* SnTiS2Te2 (space group Pm): PBE+D3(BJ) Ti-site bond length averaged over the 3 nearest neighbours 2.384 angstrom